* La$_7$Sn$_3$C$_2$ in Cmmm: r²SCAN optical dielectric constant (real part, 633 nm) 5.1, ε″(633 nm) 19